Simulation summary

r2SCAN run on CrB-type YGe (Cmcm) finished: percentage lattice strain Δa/a at 1% volume dilatation = 0.27, relative change in lattice constant b (%) for a volume expansion of 1% = 0.35, Δc/c0 in percent at a ΔV/V0 of 1% = 0.38
r2SCAN run on BiCaO3 (R3), T = 300 K finished: a-axis lattice thermal conductivity of a single 100 nm grain = 2.7 W/(m·K), grain-interior phonon thermal conductivity parallel to b at 100 nm grain size = 2.7 W/(m·K), κL along c in a single 100 nm grain = 2.2 W/(m·K)
r²SCAN+U and HSE06 run on CsFeHPO4F2 (C222_1) finished: maximum longitudinal piezoelectric stress coefficient = 0.01 C/m², maximum longitudinal piezoelectric strain coefficient = 0.1 pC/N, unsigned hydrostatic piezo coefficient dh = 0.0 pC/N, largest longitudinal piezoelectric voltage constant = 0.8 mV m/N, maximum thickness-mode electromechanical coupling coefficient k_t² = 0.0 %, maximum squared thickness-shear coupling factor = 0.1 %
r²SCAN+rVV10 run on RbNbOBr4 (C2), at 300 K finished: median heat-carrier speed in the most thermally conductive direction = 2.0 km/s, median heat-carrier lifetime in the most thermally conductive direction = 2.2 ps